At the r2SCAN meta-GGA level, an excess oxygen atom in a-Ti42C17N41 (in one cell, at the highest saddle of the easiest endless path, with nearby atoms Ti 1.80, N 2.20, Ti 2.22 Å away) (remark: a learned potential made the glass; no mode is imaginary here, as the unstable one also moves the host) shows a frequency of the lowest of three localized O vibrations with the host held fixed of 81 cm^-1, an intermediate of the three vibrational eigenfrequencies of the O atom in a static host of 385 cm^-1 and a highest of the three normal-mode frequencies of oxygen in a rigid host of 635 cm^-1.
According to rev-vdW-DF2, the transition state of oxygen in-diffusion at the (10-11) surface of ruthenium (between the most favorable on-surface site and the most favorable site in the first 2.15 Å below the surface, 1.5 O atoms/nm²) has a lower of the two O vibrational frequencies perpendicular to the path (host atoms fixed) of 369 cm^-1 and an O local vibrational mode (LVM) frequency, higher of two normal to the migration path, host frozen of 451 cm^-1.
According to rev-vdW-DF2, atomic oxygen occupying a subsurface interstice of aluminum/ruthenium-terminated RuAl(110) (areal oxygen concentration 1.3 nm⁻², lowest-energy configuration with the atom 2.15–4.3 Å below the surface) has a frequency ν of the softest of the three localized O modes with the host held fixed of 352 cm^-1, an O vib. freq. (fixed host, 2nd highest of 3 modes) of 397 cm^-1 and a highest of the three O normal-mode frequencies in a rigid host of 622 cm^-1.
According to r2SCAN meta-GGA, an excess oxygen atom in a-Mo36Si18N46 (in one cell, at the most stable site, with nearby atoms Si 1.62, Si 1.64, N 2.56 Å away) (remark: a most stable site has a host atom moved to another place, and a lower one may have been missed; a learned potential made the glass) has a frequency of the lowest of three localized O vibrations with the host held fixed of 255 cm^-1, an intermediate of the three vibrational eigenfrequencies of the O atom in a static host of 493 cm^-1 and a highest of the three normal-mode frequencies of oxygen in a rigid host of 926 cm^-1.